[vdW-DF2] Ti2CN (R-3m), neutral Ti vacancy, 28-atom cell: density of states N(E) averaged over approximately E_F ± 0.4 eV = 0.220 states/eV per atom
[PBE] HfSe₂ (hafnium selenide), two-dimensional structure: density of states N(E) averaged over approximately E_F ± 0.4 eV = 0.127 states/eV per atom
[PBEsol] Al2MnCu (P4/mmm), Co substituting for Cu, 1 in 8 (remark: doubtful: the average over energy may be far from the value at the Fermi level itself, and can even change the other way): density of states N(E) averaged over approximately E_F ± 0.4 eV = 0.493 states/eV per atom, spin polarization P close to the Fermi level = -24.21 %
[LDA] AlBNSb (P3m1, trigonal), neutral B vacancy, calculated in a cell of 36 atoms: density of states N(E) averaged over approximately E_F ± 0.4 eV = 0.104 states/eV per atom
[LDA] YScIn₂N₄ (yttrium scandium indium nitride) (P4/mmm, tetragonal), neutral N vacancy (next to 2 In and 4 Y), calculated in a cell of 32 atoms (remark: doubtful): density of states N(E) averaged over approximately E_F ± 0.4 eV = 0.093 states/eV per atom
[r2SCAN] MgZn2-type ZrRu₂, neutral Zr vacancy, calculated in a cell of 36 atoms: density of states N(E) averaged over approximately E_F ± 0.4 eV = 0.984 states/eV per atom
[MS2] MoN (molybdenum nitride) (P6₃/mmc, hexagonal): density of states N(E) averaged over approximately E_F ± 0.4 eV = 0.380 states/eV per atom
[r²SCAN+rVV10] Cu-Al compound CuAl₇ (P2/m, monoclinic), Pb substituting for Al (site 2 of 5), 1 of 28 replaced: density of states N(E) averaged over approximately E_F ± 0.4 eV = 0.369 states/eV per atom